Computed values

[r2SCAN+rVV10] Hg2Zn3CdS5Se in Cm, No. 8: hole mass (harmonic mean over directions) = 0.295 m_e
[HSE06+D3(BJ)] AlInS3 in Cmc2_1, No. 36: bulk modulus = 47 GPa
[GGA-PBEsol] Cs2K2NaLi3Te4 in Fmm2: volume = 33 Å³ per atom
[DFT-LDA] GaAuSe2 in R-3m, No. 166 (remark: doubtful: it includes the strain energy of another functional's geometry): formation energy = -0.1 eV per atom
[r²SCAN] FeHfSb2 in P-3m1: volume = 21 Å³ per atom
[GGA-PBEsol] ordered InAl0.5Ga0.5BN3 in P1, No. 1: hole mass (harmonic mean over directions) = 1.769 m_e, shear modulus (Hill average) = 76.66 GPa, Young's modulus (Hill average) = 198.9 GPa, Poisson's ratio (Hill average) = 0.298, longitudinal speed of sound in a polycrystal = 7.029 km/s
[GGA-PBEsol] PtPdBa2H8 in C2/m, No. 12: volume = 14 Å³ per atom
[optB86b-vdW] LaCoIn5 in P4/mmm: formation energy = -0.3 eV per atom
[SevenNet-0 (machine-learned potential)] cubic Laves phase Co2Ta: formation energy = -0.2 eV per atom
[r²SCAN] Ir6WZr in P-6m2, No. 187: phonon-limited resistivity at 300 K = 11 μΩ cm
[r²SCAN] ordered ZnIn1.5Al0.5O4 in R-3m, No. 166: electron effective mass = 0.25 electron masses
[r²SCAN] Ir5Nb in Cmmm, No. 65: formation energy = -0.4 eV per atom